Computed values

Calculations on Fe6IrRh2Au3 in C2/m, monoclinic with HSE yield a ΔHf of -0.22 eV per atom. With r²SCAN, we obtain for Co2RhNi3Sc6 in Immm a ΔHf of -0.50 eV per atom. Calculations on Ge3BiGaTe6 in R3m, rhombohedral with LDA yield a ΔHf of -0.11 eV per atom. Calculations on Ga3AlN3Sb in R3m, rhombohedral with r²SCAN yield a ΔHf of -0.51 eV per atom.